crystal	symmetry	case	theory	remark	result
silicon (001) (clean, 2x1 reconstruction)	-	band of the wag of PH2 bonded to Ge (one mode per cell) at the reacting site after the step PH3(g) → PH2* + H* (at the two atoms of one dimer (bare Ge and bare Ge)), A$_{cell}$ = 2.4 nm²	PBEsol	not checked against measurements; the product may have lower forms; rough, from few k-points	infrared intensity per cell, sum of the two in-plane polarizations 68 km/mol
loss of one H atom from adsorbed CH$_{2}$CHCH$_{2}$ to the Ru(0001) surface, leaving CH$_{2}$CCH$_{2}$* and H*	-	-	rev-vdW-DF2	this method missed its lab check	forward activation barrier from the adsorbed reactant 0.40 eV
one As atom filling a single Ru vacancy 1.3 Å beneath the Al-terminated (100) facet of RuAl	-	-	RPBE on rescaled rev-vdW-DF2 geometries	the same calculation in rev-vdW-DF2 missed its lab check on pure metals; metastable, as the impurity lies over 1 eV lower away from the site	formation energy of substitutional As at the Ru site relative to AsH$_{3}$(g) − 3/2 H$_{2}$(g) and Ru(s) 1.66 eV; seg. energy (ref. like site at depth 4.3 Å, negative favors this site) 0.79 eV
amorphous InGaZnO4 (cooled at 3 K/ps)	-	O atom (bonded to 2 Ga and 1 Zn; 3.16 Å from the defect) at an O vacancy (charge +2; the missing O was bonded to 1 In, 2 Ga and 1 Zn; nearest metals In at 2.2 Å, Zn at 2.4 Å, Ga at 2.5 Å, Ga at 2.8 Å and In at 3.1 Å)	r2SCAN	not checked against measurements; a learned potential made the glass; without the cell's charged background, about 0.2 eV higher per unit of positive charge; with the core hole its sign may differ	initial-state oxygen 1s core-electron binding energy minus its mean value in the film without defects 0.35 eV; initial-state contribution to the O 1s binding energy shift, referenced to the same atom with no defect present 0.17 eV
GaN	-	gallium vacancy complexed with an interstitial hydrogen atom, charge -1, C1 but nearly Cs symmetry, atom: the defect's H, with 1 N as neighbours	r2SCAN	-	largest eigenvalue of the on-site force-constant matrix (all other atoms held fixed) 37.2 eV/Å²; self-force constant along the middle principal axis with the rest of the lattice frozen 3.89 eV/Å²; lowest eigenvalue of the single-atom Hessian (all other atoms frozen) 3.37 eV/Å²; harmonic ZPE(H) − ZPE(D) 91 meV
orthorhombic La$_{3}$Sn$_{7}$	Cmmm, no. 65	relaxed using the r2SCAN functional, a the shortest axis and b the longest	PBEsol	-	mean Fermi velocity v$_{F}$ 5.51 ×10⁵ m/s
Σ3 (111)[1-10] symmetric tilt grain boundary (coherent twin) in fcc Ir	-	-	r2SCAN + Landauer transport	this method missed its lab check	RA product 0.0969 fΩ m²; 1 − T̄ (T̄ = mean electron transmission probability) 15.5 %; G/A (Landauer) 1.601 ×10¹⁵ S/m²
the gas-phase reaction Ru(CH3)Cp(CO)2 → Ru(CH3)(CO)2 + Cp	-	-	PBE0-D3(BJ)	not checked against measurements	ΔH_298K of reaction 405.0 kJ/mol; entropy change on reaction at a temperature of 298 K and a pressure of 1 bar 225 J/(mol K)
amorphous In-Ga oxide (In:Ga = 1:1)	-	O atom (bonded to 2 In and 1 Ga; to 2 In and 2 Ga without the defect; 1.57 Å from the defect) at an O vacancy holding two H (charge +2; as one H on metal and a hydroxyl; the missing O was bonded to 1 In and 2 Ga; nearest metals In at 2.0 Å, Ga at 2.2 Å, Ga at 2.2 Å, Ga at 3.2 Å and In at 3.3 Å)	LAK on r2SCAN geometries	such values missed their lab check; a learned potential made the glass; the structure isn't a minimum in HSE06	¹⁷O NMR quadrupolar coupling parameter C_Q 3.08 MHz
amorphous In-Ga-Zn-O (In:Ga:Zn = 3:1:2)	-	In atom (neighbours O at 2.15, 2.16, 2.20, 2.26 and 2.27 Å; H at 1.78 Å; nearest metal Ga at 3.13 Å; 1.78 Å from the defect) at interstitial H (charge -1; as H on metal; nearest metals In at 1.8 Å, Zn at 1.8 Å, In at 2.8 Å, Zn at 2.8 Å and Zn at 3.0 Å)	r2SCAN ΔSCF	not checked against measurements; a learned potential made the glass; usually not the lowest form at this charge; includes a lasting rearrangement of the glass; without the cell's charged background, about 0.2 eV higher per unit of positive charge	XPS chemical shift ΔE$_{b}$ of the In 3d level relative to its mean in the defect-free film -0.19 eV
α-quartz SiO2	P3221	Ir on Si's site, net spin 1 μB at charge -2 and 2 μB at charge -3, in a metastable form at charge -2	DD-r2SCAN	a lower electronic state was found; the spin is unsure; an unsure charge correction; such barriers missed their lab check, and real ones can be far lower	classical e⁻ capture barrier (CCD curve crossing, q$_{initial}$ = -2) 0.09 eV; non-radiative electron-capture barrier by Marcus theory, starting from charge state -2 0.14 eV
model 2 of an O vacancy with added 2 H near the a-SiO$_{2}$/a-InGaZnO$_{4}$ interface	-	within non-crystalline SiO$_{2}$, 1.7 Å from interface no. 1	HISS	one site in one model; shallow levels aren't counted; the passivant doesn't stay bonded at the defect; includes a wider rearrangement of the stack; its depth differs with its charge	equilibrium charge state for E$_{F}$ = E$_{VBM}$ of a-InGaZnO$_{4}$ 4 e; stable charge state with the Fermi level at the conduction band minimum of a-InGaZnO$_{4}$ 0.00 e
tetragonal HfO$_{2}$	P4$_{2}$/nmc, no. 137	interstitial tantalum atom	r2SCAN with HSE06 band edges	a lower state may be missing; an unsure finite-size correction	zero-phonon energy for hole capture at a centre of charge +3 3.56 eV; relaxation energy for hole capture in charge state +3 0.72 eV; ⟨ħω⟩ (h⁺ capture, initial q = +3) 60 meV; Huang–Rhys factor (lower bound) for hole capture in the +3 charge state 11.9; classical activation energy for non-radiative capture of a hole by the defect with charge +3 2.82 eV; full width at half maximum of the emission band at 300 K for hole capture at charge +3 0.54 eV
amorphous In-Zn-O with In:Zn = 1:2	-	O atom (neighbours Zn at 1.97 Å (which has 4 O), Zn at 2.02 Å (4 O), Zn at 2.03 Å (4 O), In at 2.10 Å (4 O); 3.08 Å from the defect) at an O vacancy (charge +1; the missing O was bonded to 1 In and 3 Zn; nearest metals Zn at 1.7 Å, In at 1.8 Å, Zn at 2.2 Å, Zn at 2.7 Å and In at 3.2 Å)	r2SCAN	not checked against measurements; a learned potential made the glass; it may ionize in a larger cell; this form is never the stable one in HSE06	A$_{iso}$(¹⁷O) -64.0 MHz; principal ¹⁷O hyperfine coupling constant of smallest magnitude -50.0 MHz; ¹⁷O hyperfine coupling A$_{yy}$ (intermediate-magnitude principal value) -50.0 MHz; ¹⁷O hyperfine tensor eigenvalue of greatest magnitude -92.0 MHz
the gas-phase reaction GaH2(iPr) → GaH + C3H8	-	-	transition-state theory on ωB97M-V//PBE0-D3(BJ)	not checked against measurements	log10 of the high-pressure-limit rate constant in s⁻¹ at 200 °C -12.9; log10 of the high-pressure-limit rate constant in s⁻¹ at 300 °C -8.4; log10 of the high-pressure-limit rate constant in s⁻¹ at 400 °C -5.2
adsorbed CH$_{2}$OH on Mo(110) with preadsorbed CH$_{2}$CHCH$_{2}$ at 2.7 per nm²	-	lateral cell area: 1.12 nm²	RPBE//rev-vdW-DF2	the same calculation in rev-vdW-DF2 missed its lab check on clean surfaces	E$_{f}$ [CH$_{4}$(g)/H$_{2}$O(g)/H$_{2}$(g) reference] 1.83 eV; shift in adsorption energy vs. the clean surface (positive if weaker) 0.50 eV
hydrolysis of the Si–N bond in the silicon nitride cluster model Si(NH$_{2}$)$_{3}$-NHSiH$_{3}$ by water in aqueous solution	-	+3 explicit H2O, pure H2O, associative	ωB97M-V/SMD//B3LYP-D4	this method missed its lab check	free energy of the Si–N bond-breaking transition state TS4 relative to the isolated reactants at 25 °C 23.5 kJ/mol; free energy of the product complex with respect to the isolated reactants at 25 °C -40.2 kJ/mol
hydrogenated silicon-rich silicon nitride (SRN, a-SiN:H, H atomic fraction 13%) represented by Si$_{52}$N$_{56}$H$_{16}$	-	reaction Si-N + NH3 → Si-NH2 + H-N of one molecule with one Si-N bond, at one 1.78 Å bond picked as typical, with the attacked Si bonded to 3 N and 1 Si, and the leaving N to 3 Si at angles of 116° and 122° to the bond	PBE0-D3(BJ) on r2SCAN+rVV10 geometries	not checked against measurements; the glass is a bond-switching model	relative energy ΔE of the reactant complex (free gas + empty glass = 0) -0.64 eV
Co at the Σ3 (111)[1$\bar{1}$0] symmetric tilt grain boundary of bcc W	-	one solute per 0.70 nm² of boundary area	PBEsol	only its sign in r2SCAN was checked against measurements	ΔW$_{sep}$ per solute atom (Rice-Wang), solute at the most stable site of either fracture surface, negative for embrittlement 0.57 eV
gas-phase dissociative ionization e⁻ + BH2(OtBu) → BH(OtBu)⁺ + H + 2 e⁻	-	-	ωB97M-V//ωB97X-D3(BJ)	not checked against measurements	thermodynamic energy threshold E$_{thr}$ at 0 K 10.06 eV
SiH2(NEt2)2 adsorbed on β-Si3N4(0001) with 6.0 F and 6.0 NH per nm²	-	non-dissociative adsorption, θ = 0.67 nm⁻²	r2SCAN+rVV10	-	shortest nonbonded H···H distance between adsorbate and surface 2.03 Å
CH$_{3}$C(O)CHCCH$_{2}$* → CH$_{3}$C(CH)O* + CH$_{2}$C* on Si-terminated NiSi$_{2}$(111)	-	-	harmonic transition-state theory on r2SCAN+rVV10//rev-vdW-DF2	the same calculation in rev-vdW-DF2 missed its lab check on barriers	log10(k$_{1}$/s⁻¹), forward step, T = 200 °C -2.6; log10(k$_{1}$/s⁻¹), forward step, T = 300 °C 0.2; log10(k$_{1}$/s⁻¹), forward step, T = 400 °C 2.1; log₁₀(k_−1/s⁻¹), reverse step, per site with θ = 1 for each reacting adsorbate, T = 300 °C 6.3; reactive sticking coefficient at 300 °C (log10) 0.0
interstitial Ir in amorphous WN	-	initially placed in the largest voids and relaxed, averaged over sites	r2SCAN	a learned potential made the glass	QTAIM charge of Ir at the saddle point of the hop with the smallest migration barrier -0.19 e; Ir Bader volume in the transition state for the lowest-barrier migration hop 18.0 Å^3; m_Ir at the transition state (TS) of the lowest-barrier hop 0.0 μB; distance between Ir and the closest neighboring atom at the saddle point of the lowest-barrier jump 1.98 Å
gas-phase reaction WCl5(NMe2) → WCl4(NMe2) + Cl	-	-	a collision-limit estimate on r2SCAN-D4//PBE0-D3(BJ)	not checked against measurements	log10(k∞,max/s⁻¹) at 200 °C -9.9; log10(k∞,max/s⁻¹) at 300 °C -5.2; log10(k∞,max/s⁻¹) at 400 °C -1.9
the reaction Ni(acac)2* + H* → Ni(acac)* + Hacac* on Ni/Si-terminated NiSi(111)	-	Hacac: acetylacetone (enol), acac: acetylacetonate	harmonic transition-state theory on rev-vdW-DF2	this method missed its lab check on barriers; only an estimate, as no saddle converged	log₁₀(k_−1/s⁻¹), reverse step, per site with θ = 1 for each reacting adsorbate, T = 300 °C -6.1
molecular O$_{2}$ interstitial defect in amorphous GaZnO (Ga/Zn = 1/2)	-	charge -1, as a superoxide ion, with O bonded to Zn at 2.05 Å, Zn at 2.14 Å, and O bonded to Ga at 2.23 Å, Zn at 2.28 Å	r2SCAN	a learned potential made the glass	d(O–O) 1.326 Å; highest local vibrational mode frequency of the defect (harmonic, frozen host) 1144 1/cm; ⟨q$_{Bader}$⟩ of those O atoms -0.43 e
pre-reaction complex of the gas-phase silylation CuCl + SiH$_{2}$Cl$_{2}$ → Cu(SiHCl$_{2}$) + HCl	-	singlet spin state	ωB97M-V//ωB97X-D3(BJ)	not checked against measurements	relative enthalpy at 298 K (vs. separated reactants) -80.0 kJ/mol
hcp Ru(0001) / C2/m Al8Mo3(010) junction	-	bottom-to-top order, 14:1 surface-cell match, maximum strain 2.4%, 9° twist between close-packed rows of successive crystals	r2SCAN	an idealized interface	interlayer separation at the Ru/Al$_{8}$Mo$_{3}$ interface, Ru underneath 2.18 Å; shortest cross-interface Ru-Al distance, bottom Ru to top Al$_{8}$Mo$_{3}$ 2.42 Å; shortest cross-interface Ru-Mo distance, bottom Ru to top Al$_{8}$Mo$_{3}$ 2.41 Å
isolated neutral As–Se diatomic system	-	lowest state found, E(AB) − E(A) − E(B)	scalar-relativistic ωB97M-V	not checked against measurements	interaction energy at a separation of 1.2 Å 51.61 eV; interaction energy at a separation of 1.3 Å 32.43 eV; interaction energy at a separation of 1.4 Å 19.49 eV; interaction energy at a separation of 1.5 Å 10.79 eV; interaction energy at a separation of 1.6 Å 5.030 eV; interaction energy at a separation of 1.8 Å -0.988 eV
bare AlN(10$\bar{1}$0) surface	-	surface Al atom (bonded to 3 N, and to S of the adsorbate; level with the adsorbate-free surface's top heavy atom; Al-N 1.80 to 1.92 Å, Al-adsorbate S 2.54 Å) beside reacted EtSH (split into C2H5S (on Al) and H (on N)), at a coverage of 1.08/nm²	HSE06 ΔSCF on r2SCAN+rVV10 geometries	its lab check passed, but had no case like this; its calibration, in a metal, may not carry over; other products may be lower	Al 2p3/2 binding energy (referenced to the vacuum level of the adsorbate-free surface, calibrated to one measured line) 77.91 eV
Al(CH$_{3}$)I$_{2}$ on the Al-terminated (001) surface of θ-phase CuAl$_{2}$	-	-	detailed balance with unit sticking on rev-vdW-DF2	this method missed its lab check on binding energies	log10 of the desorption rate constant in s⁻¹ at 200 °C -2.5; log10 of the desorption rate constant in s⁻¹ at 300 °C 0.9; log10 of the desorption rate constant in s⁻¹ at 400 °C 3.3
layered hexagonal (held flat) ZnO	-	clamped to the wurtzite phase's (0001) plane at +1% biaxial strain	HSE06 on r2SCAN+rVV10 geometries	not checked against measurements	ΔE$_{v}$ (E$_{v}$ minus that of the wurtzite film, anion-referenced) 0.15 eV; E$_{CBM}$ − E$_{CBM}$(wurtzite film), aligned at the anions 0.44 eV